Crystal; Symmetry; Theory; Debye characteristic temperature from elastic data [K]
CrGeAl2; I4/mmm; PET-OMat-S (machine-learned potential); 419.5